Calculated properties

With HSE06, we obtain for Mg4BeSe2Te3 in Imm2 a formation energy of -1.04 eV/atom.
With r2SCAN, we obtain for La2IrNi2 in No. 71 a formation energy of -0.47 eV/atom.
With r2SCAN, we obtain for MgZr2C in No. 160 a (ρλ)_ab of 14.54 10⁻¹⁶ Ω m² and a ρλ along the c-axis of 25.52 10⁻¹⁶ Ω m².
Calculations on Pt2Au in No. 164 with HSE06 yield a theoretical E_g of 0.00 eV.